At the r2SCAN with HSE06 band edges level, a Pd-for-B substitution ($\mathrm{Pd_{B}}$) in zinc-blende boron nitride (remark: less sure for a partly filled d or f shell; a charge may not be stable; an unsure finite-size correction; the host's gap may be too narrow) shows a transition level above valence band (-2/-3) of 5.64 eV and a transition level below conduction band (-2/-3) of 0.15 eV.

According to DD-r2SCAN, an O vacancy defect adjacent to a Mg-for-Hf substitution ($\mathrm{Vac_{O}}$–$\mathrm{Mg_{Hf}}$) in monoclinic hafnium oxide (on the O site with 3 Hf neighbours at a mean 2.08 Å, net spin 1 μB at charge +1 and 0 μB at charge 0) (remark: one charge is never the lowest (negative U)) has a transition level above valence band (+1/0) of 1.23 eV and a transition level below conduction band (+1/0) of 5.35 eV.